Calculated properties

## V4In2CN [#164]
GGA-PBEsol results
bulk elastic modulus: 170 GPa